compound & case & method & remark & initial-state Zn 1s binding-energy shift (relative to its element's mean in the defect-free film) [eV] \\
\hline
amorphous InGaZnO4 & Zn atom (neighbours O at 1.91, 1.92, 1.96 and 2.14 Å; nearest metal In at 3.03 Å), defect-free, quenched sample 1 & DFT-r2SCAN & not checked against measurements; a learned potential made the glass & 0.48 \\